Computed values

Within PBEsol, Ti3C2 [P6_3/mmc, no. 194] (at 8 GPa) is found to have a V/N of 11.5 Å³ per atom.
TiTaSi2 [P-6m2] (+2.4% uniaxial strain along [001]) was studied in PBE, where its V/N equals 15.6 Å³ per atom.